First-principles data

According to PBEsol, triclinic Hf2ZrGe3N8 (space group P1) (remark: doubtful) has a hole conductivity effective mass (directional harmonic mean) of 2.534 m₀.
According to PBE, MgZn3O4 (space group Amm2) has a hole conductivity effective mass (directional harmonic mean) of 0.616 m₀.
At the PBE level, cubic Sr2CaMoO6 (space group Fm-3m) (at 2 GPa) (remark: doubtful) shows a hole conductivity effective mass (directional harmonic mean) of 1.528 m₀.
At the PBEsol level, CdZnS2 (space group P3m1) (+2% uniaxial strain along [0001], other dimensions held) shows a hole conductivity effective mass (directional harmonic mean) of 0.422 m₀, a strain energy per atom of 3.129 meV per atom and a uniaxial stress (+ tensile, − compressive) of 2.482 GPa.